First-principles data

With r²SCAN+rVV10, we obtain for C<sub>5</sub>H<sub>5</sub>N<sub>9</sub>O<sub>6</sub> (space group P-1) a computed energy band gap of 2.71 eV.